DFT results

Within r²SCAN+rVV10, the etch step (*N)2(*NH)SiCl + HF(g) → (*N)2SiClF···*NH2 (HF adding across the Si-N back bond (to *NH)) on NH2/NH-terminated β-Si3N4(0001) (6.0 NH2/nm², 6.0 NH/nm²) (1.50 nm² surface cell) is found to have a Si-F distance at the transition state (a bond that the reaction forms) of 2.27 Å, a N-H distance at the transition state (a bond that the reaction forms) of 1.06 Å, a fluorine–hydrogen separation in the transition state for the bond that breaks of 1.49 angstrom and a lower bound on the wavenumber of the unstable (imaginary) mode at the TS of 317 cm⁻¹. Within harmonic transition-state theory on r²SCAN+rVV10//rev-vdW-DF2, the step from cyclo[CCHCH(O)CHCHCH]* and O* (initial state) to cyclo[CCCH(O)CHCHCH]* and OH* (final state) on the Mo(321) facet (remark: the same calculation in rev-vdW-DF2 missed its lab check on barriers) is found to have a lg(kf/s⁻¹) at 200 °C, site-normalised, unit coverages of 1.3, a lg(kf/s⁻¹) at 300 °C, site-normalised, unit coverages of 3.4, a lg(kf/s⁻¹) at 400 °C, site-normalised, unit coverages of 4.9 and a common logarithm of the rate constant of the back reaction in s⁻¹ per site, at 300 °C and unit coverages of 1.6. Within ωB97X-D3(BJ), Al(C2H5)3 + CH3 → Al(C2H4)(C2H5)2 + CH4 (abstraction, gas phase) is found to have a S(TS) − S(separated reactants) at 298 K and 1 bar on the doublet spin surface of -141.9 J/(mol K) and a zero-point vibrational energy contribution to the enthalpy of activation from separated reactants along the doublet path of -0.6 kJ/mol. acidic In–P hydrolysis (cluster: InCl2(H2O)-PH2, model for: InP, etchant: aq. H3O⁺) (3 extra explicit H2O, [etchant] = 1 M, hydrolysis pathway) was studied in r²SCAN-D4/SMD//B3LYP-D4 (remark: this method missed its lab check; the metal has fewer neighbors than in many solids, so may react far more easily than its film; the metal may hold too few waters; ωB97M-V's barriers on metals are below measured ones), where its overall free-energy barrier ΔG‡ (25 °C, largest climb from the reactants or any earlier minimum) equals 61.8 kJ/mol and its log10(k_Eyring/s⁻¹) per bond at 25 °C with 1 mol/L etchant equals 2.0. the gas-phase dissociative electron attachment e⁻ + MoCl(PMe3) → MoCl⁻ + PMe3 was studied in CCSD(T)//ωB97X-D3(BJ) (remark: not checked against measurements; a ground state's spin is unsure), where its thermodynamic energy threshold E_thr at 0 K equals 0.49 eV. An ordered monolayer of the carboxylic acid C7H5F9O2 (R-COOH → RCOO* + ½ H2, R = 1H,1H,2H,2H-perfluorohexyl) on clean Cu(111) single-crystal surface (1-molecule cell, 2.6 molecules/nm²) was studied in r²SCAN+rVV10 on rev-vdW-DF2 geometries (remark: not checked against measurements), where its energy of reaction per attached molecule starting from the unfunctionalised substrate and the gas (negative if downhill) equals -1.18 eV and its bare-substrate work function equals 4.97 eV. LuB12 (Fm-3m) (r2SCAN structure) was studied in r²SCAN + spin-orbit coupling + Boltzmann transport with a constant mean free path (remark: not checked against measurements), where its transverse orbital magnetoresistance ratio averaged over three axes for field times mean free path of 100 T nm equals 0.31 %, its transverse orbital magnetoresistance ratio averaged over three axes for field times mean free path of 1000 T nm equals 14 %, its orbital LMR at B × MFP = 100 T nm (mean of three axes) equals 0.14 % and its orbital LMR at B × MFP = 1000 T nm (mean of three axes) equals 5.1 %. NaCu4S4 (P-3m1) (r2SCAN structure) was studied in LAK, where its areal ballistic conductance for transport normal to the (0001) plane equals 0.0216 ×10¹⁵ S/m², its areal ballistic conductance for transport normal to the (10-10) plane equals 0.342 ×10¹⁵ S/m², its areal ballistic conductance for transport normal to the (11-20) plane equals 0.342 ×10¹⁵ S/m² and its areal ballistic conductance for transport normal to the (10-11) plane equals 0.330 ×10¹⁵ S/m².